{"formula": "Co (cobalt)", "sg": "P63/mmc, no. 194", "case": "(0001) cleavage through a layer of substitutional V on Co sites, V areal density 4.78 nm⁻², i.e. 1 per 4 in-plane primitive cells, uncharged cell, interlayer spacing 1.98 Å at the cut", "xc": "RPBE on rescaled PBEsol geometries", "remark": "not checked against measurements", "relative change in peak traction with respect to the pure crystal, estimated at the PBEsol peak opening [%]": 0.4}